Formula & Space group & Method & Remark & Bulk/shear modulus ratio & Longitudinal elastic wave velocity (v_l) [km/s] & Transverse speed of sound [km/s] & Debye-averaged speed of sound [km/s] & Debye temperature [K] & Amorphous limit of the lattice thermal conductivity [W/mK] \\
\hline
As1 Na1 O4 Zn1 & P63 & r²SCAN & - & 1.77 & 4.37 & 2.48 & 2.75 & 343 & 0.91 \\
P1 Si1 & C2/m & r2SCAN+rVV10 & - & 1.39 & 5.36 & 3.25 & 3.59 & 389 & 0.87 \\
Mn3 Nb2 Ni1 & P63/mmc & r²SCAN & metallic, and in good metals electrons carry most of the heat & 1.43 & 5.70 & 3.43 & 3.79 & 466 & 1.2 \\
C2 Co3 O10 Se2 & C2/m & r2SCAN+U & - & 2.52 & 5.19 & 2.64 & 2.96 & 382 & 1.1 \\